* amorphous InGaZnO$_4$, O atom (neighbours Ga at 1.92 Å (which has 4 O), Ga at 2.12 Å (5 O), In at 2.16 Å (5 O), In at 2.22 Å (5 O); 3.6 Å from the defect) at interstitial H (charge -1; as H on metal; nearest metals Zn at 1.7 Å, In at 1.9 Å, Zn at 2.6 Å, Zn at 3.4 Å and Ga at 3.4 Å): r²SCAN (remark: such values missed their lab check; a learned potential made the glass; usually not the lowest form at this charge) ¹⁷O quadrupole coupling C_Q (eQV_zz/h) 2.98 MHz, asymmetry η$_Q$ of the quadrupole coupling tensor 0.32